DFT results

3C-SiC (F-43m), N on C's site by r²SCAN with HSE06 band edges (remark: a further charge may be stable; this method missed its lab check) → maximum stable charge state 1 e, minimum stable charge state 0.00 e
rhombohedral Sb2Te3 (R-3m), C on Sb's site by DD-RSH-CAM (remark: a charge may not be stable; this method missed its lab check) → maximum stable charge state 1 e
ZnInGaO4 (R3m), Be-on-In substitution by r²SCAN with HSE06 band edges (remark: a charge may not be stable; the carriers may be the host's own; this method missed its lab check) → maximum stable charge state 3 e
ScAl7N8 (Cm), As at an interstitial site, an ordered alloy by r²SCAN with HSE06 band edges (remark: a lower state may be missing) → maximum stable charge state 5 e
Pb2ZrTiO6 (R3m), Zn-on-Zr substitution by DD-RSH-CAM (remark: a further charge may be stable) → maximum stable charge state 0.00 e, minimum stable charge state -2 e
α-MoTe2, Re-on-Mo substitution by DD-RSH-CAM → maximum stable charge state 1 e, minimum stable charge state -1 e
bromellite (BeO), Si at an interstitial site by r²SCAN with HSE06 band edges (remark: a lower state may be missing; a further charge may be stable) → maximum stable charge state 4 e, minimum stable charge state -4 e
B4C (Cm), P-on-C substitution, on the 2a site with 6 B neighbours at a mean 1.74 Å by DD-RSH-CAM (remark: this method missed its lab check) → maximum stable charge state 1 e
GeAsSe (Pnna), N at an interstitial site by r²SCAN+rVV10 with HSE06 band edges (remark: a lower state may be missing) → maximum stable charge state 1 e, minimum stable charge state -1 e
As2Se3 (C2/m), Si-on-As substitution, on the 4i site with 6 Se neighbours at a mean 2.68 Å by DD-RSH-CAM (remark: this method missed its lab check) → maximum stable charge state 1 e, minimum stable charge state 0.00 e
bixbyite In2O3 (Ia-3), interstitial Ag by DD-RSH-CAM (remark: a lower state may be missing; the carriers may be the host's own; a charge may not be stable; a further charge may be stable; this method missed its lab check) → maximum stable charge state 3 e
cubic Y2O3 (Ia-3), As on Y's site, on the 8a site with 6 O neighbours at a mean 2.28 Å by r²SCAN with HSE06 band edges → maximum stable charge state 2 e, minimum stable charge state -2 e
monoclinic HfO2, Re-on-Hf substitution by r²SCAN with HSE06 band edges → maximum stable charge state 3 e, minimum stable charge state -3 e
sinoite (Si2ON2), F-on-N substitution by DD-RSH-CAM → maximum stable charge state 2 e, minimum stable charge state -2 e
interstitial N inside the layer in free-standing monolayer ZrNCl (β) by HSE (remark: a further charge may be stable) → highest stable charge state 1 e, lowest stable charge state -1 e
diamond-cubic Ge (Fd-3m), substitutional Er by HSE (remark: a charge may not be stable; this method missed its lab check) → maximum stable charge state 1 e